DFT results

Compound  Symmetry  System  Method  Remark  Result
TaCrIrNi  Pmmm  -  PET-OMat-S (machine-learned potential)  -  volume 13.8 Å3/atom
PtCoAl  P63/mmc  -  PBEsol  -  formation energy from the elements -0.50 eV atom⁻¹
Hg1 Li1 P1 S4  No. 82  -  HSE06  -  formation energy from the elements -0.56 eV atom⁻¹
Ge2 Mn1 S1 Se2  No. 44  -  r²SCAN  -  total magnetic moment per atom 0.83 μB/atom
Ne  No. 229  under 1.5 GPa  PBEsol+D3(BJ)  -  volume 16.0 Å3/atom
F6 Mn1 Ti1  No. 2  -  HSE12s  -  computed energy gap 4.27 eV
Cs1 Na1 O4 Os1  No. 82  ε_[001] = -1%, uniaxial  r²SCAN  -  computed energy gap 1.36 eV
VTiSe3Te  Cm  -  OFR2  doubtful: it includes the strain energy of another functional's geometry  formation energy from the elements -0.90 eV atom⁻¹
Ba1 Mn1 O3  No. 164  -  PBEsol  not the ground state  total magnetic moment per atom 0.60 μB/atom
Ag1 In1 Sn5  No. 123  -  HSE06  -  electronic DOS in a window of about ±0.2 eV centered on the Fermi energy 0.396 states/eV per atom
Al6 As6 B1 Sb1  No. 160  -  HSE06  -  computed energy gap 0.00 eV
Ga1 In1 N4 Y2  No. 65  -  PBEsol  -  volume 13.2 Å3/atom